At the GGA-PBE level, a (010) slab of PdPtGe2 [Pmn21, no. 31] (11.6 Å film) shows a surface energy of 1.26 J/m².

At the LDA level, a neutral Y-on-Tl antisite in antiperovskite Y3TlC [Pm-3m] (40-atom cell) shows a net spin moment of the cell of 3.929 μB and a largest spin moment on one atom of 0.340 μB.

According to GGA-PBE, dititanium carbide (Ti2C) [R-3m, no. 166] has a density of states within about 0.2 eV of the Fermi level of 0.642 states/eV per atom and a mean Fermi velocity of 2.856 10⁵ m/s.

According to GGA-PBE, the (110) surface of MnZnPd2 [Pmmm] (6.7 Å film) has a work function of 4.62 eV.

At the r²SCAN level, an arsenic-on-selenium substitution (site 1 of 4) in Ga2Se2S [P1, no. 1] (25% As) (remark: doubtful: the moment doesn't fit the electron count, so bands are partly filled on this k-mesh) shows a net spin moment of the cell of 0.515 μB and a largest spin moment on one atom of 0.108 μB.

At the r²SCAN+D3(BJ)-ATM level, an aluminum-on-zinc substitution (site 1 of 2) in Zn2CdTe3 [P63mc, no. 186] (1 in 12) (remark: doubtful) shows a net spin moment of the cell of 0.111 μB and a largest spin moment on one atom of 0.027 μB.

At the GGA-PBEsol level, ordered Sc0.5In0.5N [P3m1, no. 156] (remark: doubtful) shows a hole mass (harmonic mean over directions) of 0.583 m_e.

At the GGA-PBE level, ZrHf2S4TeSe [Cm, no. 8] shows a theoretical band gap of 0.34 eV.

According to GGA-PBE, a (11-20) slab of Ga2NAs [P3m1, no. 156] (7.3 Å film) has an electron affinity of 4.42 eV.

At the GGA-PBEsol level, an arsenic-on-phosphorus substitution in AlGaPSb [R3m, no. 160] (1 in 7) shows a density of states within about 0.4 eV of the Fermi level of 0.053 states/eV per atom.

According to HSE06@PBE, a (110) slab of AlNaAsI [Fmmm, no. 69] (11.7 Å film) has a theoretical smallest direct gap of 1.393 eV.

At the GGA-PBEsol level, AlAg12SiSb2 [Fmm2, no. 42] shows a mean distance from Al to its 12 nearest neighbours of 2.881 Å.

According to PBE0@PBE, the (010) surface of Zn2SSe [Cm] (3.9 Å film) has an ionization potential of 7.29 eV.

At the GGA-PBE level, ordered PtS0.5Se1.5 [Pm, no. 6] shows a density of states within about 0.4 eV of the Fermi level of 0.211 states/eV per atom.

According to HSE, a mercury-on-boron substitution in c-boron phosphide (1 in 27) (remark: doubtful) has a net spin moment of the cell of 0.250 μB and a largest spin moment on one atom of 0.034 μB.

At the LDA level, a two-dimensional structure of ordered GeTe0.5Se0.5 [Pmc21, no. 26] (1 layer) shows an electron affinity of 3.80 eV.

According to r²SCAN+D3(BJ), Bi substituting for Te (next to 3 Pt) in HfPtSe2Te2 [P3m1] (1 in 8) has a lattice constant a of 3.884 Å, a lattice constant c of 11.82 Å, a mean distance from the doped site to its 3 nearest neighbours of 2.723 Å and a change in volume per atom of -1.397 %.

At the PBEsol+D3(BJ) level, BiSbI6 [R3] (remark: doubtful: it includes the strain energy of another functional's geometry) shows an energy of mixing from BiI3 and SbI3 in the R-3 structure of -0.065 meV/atom.

At the r²SCAN+rVV10 level, a two-dimensional structure of 1T-tin diselenide [P-3m1, no. 164] (4 layers) shows an ionization potential of 6.19 eV.

According to PET-OMat-S (machine-learned potential), a neutral gallium-on-indium antisite in CuAu-ordered In0.5Ga0.5Sb (32-atom cell, from the pure elements) has a formation energy of -0.06 eV.

According to GGA-PBE, a (11-20) slab of wurtzite indium antimonide (9.4 Å film) has an electron affinity of 3.84 eV. In the lab, InSb (zincblende, F-43m) shows an electron affinity of 4.59 eV (298 K).

According to HSE, a two-dimensional structure of AlBN2 has an ionization potential of 6.16 eV.

At the GGA-PBEsol level, a neutral arsenic-on-indium antisite (next to 6 Sb) in In3AsSb2 [P-3m1, no. 164] (24-atom cell, from the pure elements) shows a formation energy of 0.14 eV.

According to HSE, a (11-20) slab of wurtzite aluminum phosphide (3.9 Å film) has an ionization potential of 6.49 eV.

At the PBE0 level, GeSi2 [I-4m2, no. 119] shows a theoretical widest gap near the Fermi level of 1.829 eV and a theoretical gap between filled and empty levels of 1.829 eV.

According to PBE0@PBE, a (010) slab of ordered Sn0.5Ge0.5N [Ima2, no. 46] (11.7 Å film) has a theoretical smallest direct gap of 2.347 eV.

At the PBE+D3(BJ) level, ordered BeBr0.5Cl1.5 [Cm, no. 8] (remark: doubtful) shows a hole mass (harmonic mean over directions) of 3.836 m_e.

At the r²SCAN level, a neutral germanium-site vacancy in ordered Si1.5Ge0.5C [P21, no. 4] (24-atom cell) shows a density of states within about 0.4 eV of the Fermi level of 0.142 states/eV per atom.

According to GGA-PBE, LuTiB2O6 [R-3] has a volume of 10.4 Å³ per atom.

At the GGA-PBEsol level, a neutral O vacancy in α-Ga2O3 [R-3c] (40-atom cell) shows a mean outward shift of the defect site's first shell of neighbours of -0.087 Å and a largest shift of a host atom of 0.296 Å.

According to GGA-PBE, C14 Mg2Sr has a lattice constant a of 6.508 Å, a lattice constant c of 10.25 Å, a density of 2.406 g/cm³, a mean distance to the nearest neighbour of 3.351 Å and a shortest distance between two atoms of 3.180 Å. As measured, it has a = 6.439, c = 10.494 Å (MgZn2 type (C14)).

According to optB88-vdW, Cu substituting for Zn in CdHgZnS3 [P3m1] (under +2% of biaxial strain in the (0001) plane (on the ordered crystal's own axes), 1 in 4) (remark: doubtful) has a net spin moment of the cell of 0.446 μB and a largest spin moment on one atom of 0.144 μB.